Simulation summary

Calculations on tetragonal Ga2Ru (space group I4/mmm, #139) with phonons alone in PBEsol, at 300 K yield an electron λ_mfp(300 K) of 28.4 nm.